Simulation summary

Crystal	System	Functional	Remark	Result
hydroxylated (101) face of α-cristobalite SiO2 with 4.9 OH nm⁻² present as single silanols	band of the free O-H stretch of weakly hydrogen-bonded OH2 bonded to Y (one mode per cell) at the reacting site after the step Y-O-H* + HfCl4 → Y-O-HfCl3* + HCl (earlier: YCp3 binds at O-H and loses Cp as CpH, then H2O replaces the grafted group's Cp with OH, releasing CpH (twice)), 1.6 nm² cell	r2SCAN+rVV10	one OH had gained or lost an atom beforehand, which the equation doesn't show; the product may have lower forms	avg. bond length (stretching bonds) 0.966 angstrom; Cartesian interatomic force constant along the bond 47.8 eV/Å²
amorphous InGaZnO4 surface with 6.9 OH groups per nm²	band of the symmetric N-C stretch of CH2 bonded to C and N (mixed with the N-Si stretch of SiH2 bonded to N and O; rock of CH3 bonded to C; the lower in wavenumber of 2 such; one mode per cell) at the reacting site before the step O-SiH2(NEt2)* + H2O → O-SiH2(OH)* + HNEt2 (earlier: SiH2(NEt2)2 binds at O-H and loses NEt2 as HNEt2), 1.2 nm² cell	DFT (PBEsol)	one small patch, and a learned potential made the glass	avg. bond length (stretching bonds) 1.470 angstrom
pristine Si(001)(2×1)	band of the Ge-H stretch of GeH bonded to Ge and two Si (one mode per cell) at the reacting site after the step SiHCl3(g) → SiCl3* + H* (at the two atoms of one dimer (bare Ge and bare Ge)), 2.4 nm² cell	DFT (PBEsol)	the product may have lower forms	avg. bond length (stretching bonds) 1.547 angstrom
aminated monoclinic HfO2(001) with 3.8 bridging NH2 and 3.8 bridging OH per nm²	band of the Mo-N stretch of NH bonded to two Hf and Mo (mixed with the skeletal bend at Hf bonded to N and five O; one mode per cell) at the reacting site after the step N-H* + MoO2Cl2 → N-MoO2Cl* + HCl, 1.1 nm² cell	DFT (PBEsol)	the product may have lower forms	avg. bond length (stretching bonds) 2.062 angstrom